Simulation summary

orthorhombic Ba$_{2}$Bi$_{2}$O$_{7}$ (Imma) by PBEsol => Hill-averaged shear modulus G$_{H}$ 53.58 GPa, modulus of elasticity (Hill average) 138.1 GPa, VRH Poisson's ratio 0.288, v$_{L}$ (polycrystal) 4.914 km s⁻¹, polycrystalline transverse sound velocity 2.680 km s⁻¹